Compound, Space group, Theory, Remark, Calculated density [g/cc], observed
orthorhombic LiRu₂O₄, Pnma, DFT (r2SCAN), -, 6.41, -
MnSb3(PO4)4, Pm, r2SCAN+U, -, 4.16, -
Ba8MgAu2, C2/m, DFT (r2SCAN), elastically unstable, 4.89, -
monoclinic Dy(H₂PO₂)₃, C2/m, r2SCAN+rVV10, -, 2.99, -
tetragonal AgGa₅, P4/mmm, DFT (r2SCAN), -, 7.23, -
hexagonal Li₃Ta₇O₁₉, P6₃/m, DFT (r2SCAN), elastically unstable, 7.86, -
monoclinic WO₂F, C2/c, r2SCAN+U, -, 6.59, -
orthorhombic SbAsS₃, Pnma, r2SCAN+rVV10, elastically unstable, 4.11, "SbAsS3 (getchellite, P21/c): density = 4.02 g/cm³ (from X-ray cell)"
La4C2Se, R-3m, r2SCAN+rVV10, elastically unstable, 5.90, -
K2UCl5, Pnma, r2SCAN+U, -, 3.62, -
La2Pt4InGa3, P-4m2, DFT (r2SCAN), elastically unstable, 11.3, -
cubic La₁₂Ga₃N₄, Im3̄m, r2SCAN+rVV10, -, 6.21, -
Sr2SnSe2S2, P21/m, r2SCAN+rVV10, -, 4.41, -
scheelite LuNbO4, I41/a, DFT (r2SCAN), elastically unstable, 7.73, -
orthorhombic AgCrO₄, Cmcm, DFT (r2SCAN), -, 4.43, -
fcc cesium, -, DFT (r2SCAN), -, 1.77, Cs (Im-3m): density = 1.87 g/cm³ (293 K)
monoclinic vanadyl phosphate, C2/m, r2SCAN+rVV10, elastically unstable, 3.35, -
cubic Fe₁₂NiGe₃, Pm3̄m, DFT (r2SCAN), elastically unstable, 8.20, -
orthorhombic gadolinium aluminate, Imma, DFT (r2SCAN), -, 7.49, "GdAlO3 (perovskite, Pnma): density = 7.44 g/cm³ (from unit-cell volume)"
tetragonal Sc₂NiPt₃Si₄, P4̄m2, DFT (r2SCAN), -, 9.00, -
orthorhombic SrLa₃Co₂Ti₂O₁₂, C222, r2SCAN+U, -, 6.27, -
tetragonal V₂NiGe, P4/mmm, DFT (r2SCAN), -, 7.58, -
orthorhombic CuMgPtO₄, Imma, DFT (r2SCAN), elastically unstable, 7.44, -
tau2-Cr₃Al₉Si, -, DFT (r2SCAN), -, 3.72, -
CrHfN, P4/nmm, DFT (r2SCAN), -, 11.1, -
CeRh2As2, P4/nmm, DFT (r2SCAN), -, 9.02, -
monoclinic Y₂BiO₅, P2₁/c, DFT (r2SCAN), -, 7.07, -
trigonal Cu₂MnSbO₄, P3̄m1, r2SCAN+U, elastically unstable, 5.51, -
monoclinic CoN₂Se₂, C2/m, r2SCAN+rVV10, elastically unstable, 4.28, -
orthorhombic Sb₂Te₂S, Pnma, r2SCAN+rVV10, -, 5.54, -
monoclinic CuP₃O₈, C2/m, DFT (r2SCAN), -, 3.23, -
YBiS, P4/nmm, r2SCAN+rVV10, elastically unstable, 6.36, -